[r2SCAN+U] rhombohedral La2MgCoO6 [R-3]: Co–O nearest-neighbor distance = 1.87 Å, Mg–O nearest-neighbor distance = 2.03 Å, La–O nearest-neighbor distance = 2.45 Å
[r2SCAN+U and HSE06] monoclinic Co2VO3(PO4) [Cm]: max. thickness-shear k² = 19.2 %, maximum e31,f = 1.72 C/m², maximum piezoelectric energy-harvesting figure of merit (FOM) = 17.9 GPa
[r2SCAN+rVV10 and r2SCAN] tetragonal gallium(III) selenide [I4_1md] (remark: signs depend on the cell's orientation): piezoelectric stress constant (e15) = -0.08 C/m², piezoelectric stress constant (e31) = -0.10 C/m², piezoelectric stress constant (e33) = 0.02 C/m²
[r2SCAN] monoclinic Cd2PCl2 [P2_1/c]: root mean square displacement (RMSD) of Cd along the crystallographic a axis at 298 K = 0.136 Å, RMS atomic displacement (Cd, b axis, 298 K) = 0.170 Å, Cd c-axis RMS displacement at 298 K = 0.161 Å, root mean square displacement (RMSD) of P along the crystallographic a axis at 298 K = 0.103 Å, RMS atomic displacement (P, b axis, 298 K) = 0.098 Å, P c-axis RMS displacement at 298 K = 0.104 Å
[r2SCAN+rVV10 and r2SCAN] Mg3HgTe4 [P-43m] (remark: signs depend on the cell's orientation): piezoelectric stress constant (e14) = 0.13 C/m²
[r2SCAN] BaGa2O3S [Imm2]: ω_max = 810 cm^-1, frequency of the uppermost LO branch as q → 0 = 810 cm^-1, first moment of the normalized phonon density of states = 297 cm^-1, Debye temp. (from avg. phonon frequency) = 571 K, largest gap in the phonon spectrum = 96 cm^-1, vibrational zero-point energy = 55.3 meV/atom
[r2SCAN+U] BaV(PO4)2 [C2/m]: total magnetic moment per atom = 0.00 μ_B/atom
[r2SCAN] monoclinic Zn3Se2S [Cc]: ε(0) = 9.2
[r2SCAN] cotunnite-type calcium hydride [Pnma]: Ca–H nearest-neighbor distance = 2.24 Å
[r2SCAN] monoclinic Sc3Te2S2 [C2/m]: vibrational free energy F_vib at T = 50 K = 33 meV/atom, vibrational free energy F_vib at T = 100 K = 29 meV/atom, vibrational free energy F_vib at T = 200 K = 12 meV/atom, vibrational free energy F_vib at T = 298 K = -17 meV/atom, vibrational free energy F_vib at T = 600 K = -146 meV/atom, vibrational free energy F_vib at T = 1000 K = -377 meV/atom
[r2SCAN] rhombohedral Ho3ScO6 [R-3]: vibrational free energy F_vib at T = 50 K = 60 meV/atom, vibrational free energy F_vib at T = 100 K = 59 meV/atom, vibrational free energy F_vib at T = 200 K = 49 meV/atom, vibrational free energy F_vib at T = 298 K = 32 meV/atom, vibrational free energy F_vib at T = 600 K = -58 meV/atom, vibrational free energy F_vib at T = 1000 K = -235 meV/atom
[r2SCAN] AlB2-type vanadium diboride [P6/mmm] (remark: without LO-TO splitting): highest-frequency Γ mode without LO–TO splitting = 931 cm^-1